Calculated properties

* corundum (aluminum oxide), In on the Al site, net spin moment: 1 μB for charge -1, 0 μB for charge -2: HSE06 hybrid DFT (remark: one charge is never the lowest (negative U)) mass-weighted structural difference ΔQ = (Σ mi ΔR_i²)^½ between charge states -1 and -2 2.53 amu^½ Å, max. atomic displacement, -1/-2 0.20 Å
* wurtzite ZnO (P63mc), Bi on Zn's site, net spin 0 μB at charge +3 and 1 μB at charge +2: HSE06 hybrid DFT mass-weighted structural difference ΔQ = (Σ mi ΔR_i²)^½ between charge states +3 and +2 6.15 amu^½ Å, max. atomic displacement, +3/+2 0.65 Å
* wurtzite AlN (P63mc), Mn on Al's site, net spin 3 μB at charge +1 and 4 μB at charge 0: HSE06 hybrid DFT mass-weighted structural difference ΔQ = (Σ mi ΔR_i²)^½ between charge states +1 and 0 1.00 amu^½ Å, max. atomic displacement, +1/0 0.13 Å
* monoclinic zirconium dioxide (P2_1/c, #14), C on the O site, on O bonded to 3 Zr at 2.09 Å on average, magnetization 1 μB per cell at charge +1 and 0 μB per cell at charge 0, not the lowest-energy form at charge 0: DD-r2SCAN (remark: one charge is never the lowest (negative U)) mass-weighted structural difference ΔQ = (Σ mi ΔR_i²)^½ between charge states +1 and 0 1.89 amu^½ Å, max. atomic displacement, +1/0 0.11 Å
* zircon-type hafnium orthosilicate, Cu on the Hf site, net spin moment: 3 μB for charge 0, 2 μB for charge -1: HSE06 hybrid DFT (remark: the same atoms are lower as another defect; the spin is unsure) mass-weighted structural difference ΔQ = (Σ mi ΔR_i²)^½ between charge states 0 and -1 2.50 amu^½ Å, max. atomic displacement, 0/-1 0.13 Å
* anatase TiO2 (I41/amd), Cu on Ti's site, net spin 4 μB at charge +1 and 3 μB at charge 0: HISS (remark: the same atoms are lower as another defect) mass-weighted structural difference ΔQ = (Σ mi ΔR_i²)^½ between charge states +1 and 0 2.58 amu^½ Å, max. atomic displacement, +1/0 0.22 Å
* cubic Y2O3 (Ia-3), Cu on Y's site, on the Y site with 6 O neighbours at a mean 2.28 Å, net spin 2 μB at charge 0 and 1 μB at charge -1, in a metastable form at charge -1: HSE06 hybrid DFT mass-weighted structural difference ΔQ = (Σ mi ΔR_i²)^½ between charge states 0 and -1 3.03 amu^½ Å, max. atomic displacement, 0/-1 0.40 Å
* sphalerite zinc(II) selenide, antisite Se on the Zn sublattice, net spin moment: 0 μB for charge 0, 1 μB for charge -1: DD-r2SCAN mass-weighted structural difference ΔQ = (Σ mi ΔR_i²)^½ between charge states 0 and -1 8.12 amu^½ Å, max. atomic displacement, 0/-1 0.69 Å
* HZO (Pc, #7), Fe on the Hf site, net spin moment: 5 μB for charge +1, 6 μB for charge 0: HSE06 hybrid DFT (remark: the same atoms are lower as another defect; the spin is unsure) mass-weighted structural difference ΔQ = (Σ mi ΔR_i²)^½ between charge states +1 and 0 2.84 amu^½ Å, max. atomic displacement, +1/0 0.23 Å
* wurtzite gallium(III) nitride, vacancy-Mg pair (V(Ga)–Mg(Ga)), net spin moment: 3 μB for charge -1, 2 μB for charge -2: DD-r2SCAN (remark: the spin is unsure; the pair isn't bound at some charges) mass-weighted structural difference ΔQ = (Σ mi ΔR_i²)^½ between charge states -1 and -2 1.73 amu^½ Å, max. atomic displacement, -1/-2 0.12 Å
* diamond (carbon), vacancy-Si pair (V(C)–Si(C)), net spin moment: 1 μB for charge +1, 2 μB for charge 0: DD-r2SCAN mass-weighted structural difference ΔQ = (Σ mi ΔR_i²)^½ between charge states +1 and 0 0.32 amu^½ Å, max. atomic displacement, +1/0 0.05 Å
* zinc-blende AlAs (F-43m), vacancy of As, net spin 1 μB at charge +2 and 0 μB at charge +1: DD-r2SCAN (remark: one charge is never the lowest (negative U)) mass-weighted structural difference ΔQ = (Σ mi ΔR_i²)^½ between charge states +2 and +1 4.19 amu^½ Å, max. atomic displacement, +2/+1 0.35 Å
* wurtzite beryllia, H interstitial, net spin moment: 1 μB for charge 0, 0 μB for charge -1: HSE06 hybrid DFT (remark: one charge is never the lowest (negative U)) mass-weighted structural difference ΔQ = (Σ mi ΔR_i²)^½ between charge states 0 and -1 1.47 amu^½ Å, max. atomic displacement, 0/-1 0.22 Å
* 3C-silicon carbide, vanadium on the Si site, net spin moment: 1 μB for charge 0, 2 μB for charge -1: DD-r2SCAN mass-weighted structural difference ΔQ = (Σ mi ΔR_i²)^½ between charge states 0 and -1 0.61 amu^½ Å, max. atomic displacement, 0/-1 0.06 Å
* HfO2 (Pca21), N on O's site, on the O site with 4 Hf neighbours at a mean 2.18 Å, net spin 0 μB at charge +5 and 1 μB at charge +4, in a metastable form at charge +4: DD-r2SCAN (remark: it has rearranged away from the named sites; one charge is never the lowest (negative U); an unsure charge correction; a lower structure may be missing) mass-weighted structural difference ΔQ = (Σ mi ΔR_i²)^½ between charge states +5 and +4 6.06 amu^½ Å, max. atomic displacement, +5/+4 0.31 Å
* interstitial B near the interface of SiO2 on Si3N4, 1.1 Å into the amorphous Si3N4 from interface 2, bonded to 1 N + 2 O at charge +3, bonded to 1 N + 1 O + 1 Si at charge -1: HSE06 hybrid DFT (remark: one site in one model; includes a wider rearrangement of the stack; its rebonding leaves an atom further out short of a bond; this method missed its lab check; includes rebonding) mass-weighted atomic displacement on charge capture or emission, ΔQ (+3/+1) 19.9 amu^½ Å